* Sr2ZrTiO6 (space group I4/m, no. 87), [001] axis strained by +1%, remaining dimensions unchanged: r²SCAN nearest-neighbor distance averaged over all atoms 2.114 Å, shortest Ti–X distance (X in the first shell) 1.964 Å, maximum first-shell bond length around titanium 1.991 Å
* HgBr (space group Fm-3m, no. 225): r2SCAN+D3(BJ) nearest-neighbor distance averaged over all atoms 3.061 Å, lattice constant a 6.121 Å, shortest interatomic distance involving Hg 3.061 Å
* MoO2, sheet, +1% in-plane biaxial strain: GGA-PBEsol nearest-neighbor distance averaged over all atoms 2.030 Å, distance between the outermost atomic planes 2.420 Å, shortest O–X distance (X in the first shell) 2.030 Å, maximum first-shell bond length around oxygen 2.030 Å
* SrCa2Pd3O6 (space group P2/m, no. 10), using the SrCa2Cu3O6 cell parameters: GGA-PBE nearest-neighbor distance averaged over all atoms 2.096 Å, mean Pd-site bond distance (CN = 4) 1.953 Å
* In2GaAlP4 (space group R3m, no. 160), [11-20] axis strained by +2.4%, remaining dimensions unchanged: GGA-PBE nearest-neighbor distance averaged over all atoms 2.440 Å, shortest In–X distance (X in the first shell) 2.537 Å, maximum first-shell bond length around indium 2.594 Å
* antifluorite Mg2Ge (space group Fm-3m), on the lattice of Mg2Si: r²SCAN nearest-neighbor distance averaged over all atoms 2.740 Å, mean Ge-site bond distance (CN = 8) 2.740 Å
* MoOs2Al (space group Fm-3m, no. 225), using the MoFe2Al cell parameters: LDA nearest-neighbor distance averaged over all atoms 2.482 Å, mean Os-site bond distance (CN = 8) 2.482 Å
* Fe2CoZn (space group P4/mmm, no. 123), using the Fe2CoAl cell parameters: GGA-PBE nearest-neighbor distance averaged over all atoms 2.513 Å, mean Zn-site bond distance (CN = 12) 2.566 Å
* GaBPSb (space group P3m1), +1.6% biaxial strain in the (10-10) plane, other dimensions held: LDA nearest-neighbor distance averaged over all atoms 2.151 Å, shortest Sb–X distance (X in the first shell) 2.297 Å, maximum first-shell bond length around antimony 2.310 Å
* BiSbSe3, sheet: GGA-PBEsol nearest-neighbor distance averaged over all atoms 2.828 Å, distance between the outermost atomic planes 6.946 Å, lattice constant a 4.051 Å, b lattice parameter 7.034 Å, average distance from the Se site to its first coordination shell 2.913 Å
* KNa2AsO4 (space group I-42m), on the lattice of KAg2AsO4: GGA-PBEsol nearest-neighbor distance averaged over all atoms 2.009 Å, mean Na-site bond distance (CN = 4) 2.318 Å
* clinopyroxene MgGeO3 (space group C2/c, no. 15), [001] axis strained by +4.5%, remaining dimensions unchanged: GGA-PBE nearest-neighbor distance averaged over all atoms 1.835 Å, shortest O–X distance (X in the first shell) 1.738 Å, maximum first-shell bond length around oxygen 1.856 Å
* BaLaAlO4 (space group I4mm), on the lattice of SrLaAlO4: r²SCAN nearest-neighbor distance averaged over all atoms 2.085 Å, mean Ba-site bond distance (CN = 9) 2.661 Å
* EuIn2Si2 (space group P4mm, no. 99), using the CaIn2Si2 cell parameters: GGA-PBEsol nearest-neighbor distance averaged over all atoms 2.789 Å, mean Eu-site bond distance (CN = 9) 3.235 Å
* 3R-NbS2, under +2.25% shear between [0001] and [11-20]: PBE+D3(BJ) nearest-neighbor distance averaged over all atoms 2.462 Å, shortest Nb–X distance (X in the first shell) 2.460 Å, maximum first-shell bond length around niobium 2.471 Å
* CaF2 (space group Fm-3m), -3% biaxial strain in the (001) plane, other dimensions held: GGA-PBEsol nearest-neighbor distance averaged over all atoms 2.303 Å, shortest F–X distance (X in the first shell) 2.303 Å, maximum first-shell bond length around fluorine 2.303 Å